{"compound": "Be2Sn2P3Sb", "space_group": "C2", "method": "TASK", "calculated lowest direct band-gap energy E_dir [eV]": 0.996}
{"compound": "InCd₂AgO₄", "space_group": "No. 121", "method": "SevenNet-0+D3(BJ) (machine-learned potential)", "remark": "without LO-TO splitting", "top zone-centre optical mode [cm⁻¹]": 519}